Calculated properties

r2SCAN+rVV10 gives the (01-15) surface of InSbTe2 (space group R3m) a surface energy of 0.32 J/m².

r2SCAN+rVV10 predicts that a (03-1)-oriented surface of In5GeSb3Te (space group P1) has a surface energy of 0.57 J/m².

r2SCAN+rVV10 gives the (102) surface of Sr14Nb6O29 (space group P1) (remark: perhaps lowered by a distortion) a surface energy of 1.04 J/m².

DFT (r2SCAN) predicts that a (11-20)-oriented surface of stillwellite-type LBGO (space group P31) has a surface energy of 0.82 J/m².

DFT (r2SCAN) gives a (111)-oriented surface of double perovskite Ca2ScNbO6 a surface energy of 1.33 J/m².

r2SCAN+rVV10 predicts that a (107)-oriented surface of TlCu2Te2 (space group I4/mmm) has a surface energy of 0.42 J/m².

DFT (r2SCAN) gives a (011)-oriented surface of La7Ta3W4O30 (space group P-1) a surface energy of 0.61 J/m².

DFT (r2SCAN) gives a (100)-oriented surface of beta-silver orthomolybdate a surface energy of 0.44 J/m².

DFT (r2SCAN) predicts that a (130)-oriented surface of NbOsB (space group Pbam) has a surface energy of 3.14 J/m².

DFT (r2SCAN) predicts that a (100)-oriented surface of Zr4Zn2O (space group Fd-3m) has a surface energy of 1.85 J/m².

r2SCAN+rVV10 predicts that a (110)-oriented surface of ZrSn2Se4 (space group Pbam) has a surface energy of 0.19 J/m².

r2SCAN+rVV10 gives the (001) surface of ZnSiBi2 (space group P-4m2) a surface energy of 0.44 J/m².

DFT (r2SCAN) predicts that a (10-10)-oriented surface of Ba4Ta2O9 (space group P321) has a surface energy of 1.00 J/m².

DFT (r2SCAN) predicts that a (100)-oriented surface of Sc3SnO (space group P4/mbm) has a surface energy of 1.29 J/m².

DFT (r2SCAN) gives a (10-10)-oriented surface of D019 yttrium trialuminide a surface energy of 1.14 J/m².

r2SCAN+rVV10 gives a (213)-oriented surface of In2PbTe (space group I-42d) a surface energy of 0.44 J/m².

DFT (r2SCAN) gives a (001)-oriented surface of SmMoO4Cl (space group C2/m) a surface energy of 0.34 J/m².

r2SCAN+rVV10 predicts that a (121)-oriented surface of ordered Mg0.2Cd0.8Se (space group I-4) has a surface energy of 0.66 J/m².

DFT (r2SCAN) predicts that a (010)-oriented surface of MnNiSi2 (space group P21) has a surface energy of 1.68 J/m².

DFT (r2SCAN) predicts that a (03-1)-oriented surface of CdIn3AsTe4 (space group P1) has a surface energy of 0.39 J/m².

DFT (r2SCAN) predicts that a (101)-oriented surface of Zr6Sn2O (space group P4/mnc) has a surface energy of 1.36 J/m².

DFT (r2SCAN) gives a (111)-oriented surface of MnNiAs (space group Pnma) a surface energy of 1.05 J/m².

DFT (r2SCAN) gives a (311)-oriented surface of zinc aluminum sulfide (space group Fd-3m) a surface energy of 0.69 J/m².

DFT (r2SCAN) gives a (011)-oriented surface of Sc4SiTe3 (space group P2/c) a surface energy of 0.70 J/m².

DFT (r2SCAN) gives a (10-10)-oriented surface of ThNiAl (space group P-62m) (non-spin-polarized) a surface energy of 1.59 J/m².

DFT (r2SCAN) gives a (011)-oriented surface of GaSi3C3N (space group Pm) (remark: may be polar) a surface energy of 2.51 J/m².

DFT (r2SCAN) predicts that a (100)-oriented surface of Cs2MgS2 (space group Ibam) has a surface energy of 0.24 J/m².

DFT (r2SCAN) predicts that a (101)-oriented surface of Sc4TaN5 (space group C2/m) has a surface energy of 1.51 J/m².

DFT (r2SCAN) predicts that a (0001)-oriented surface of Ba5Co5O14 (space group P-3m1) has a surface energy of 0.79 J/m².

r2SCAN+rVV10 gives a (101)-oriented surface of Ga5As3S3 (space group Cm) a surface energy of 0.76 J/m².

DFT (r2SCAN) predicts that a (121)-oriented surface of Pr3Cu4Si4 (space group Immm) has a surface energy of 1.22 J/m².

r2SCAN+rVV10 predicts that a (001)-oriented surface of Cu2Te3 (space group C2/m) has a surface energy of 0.34 J/m².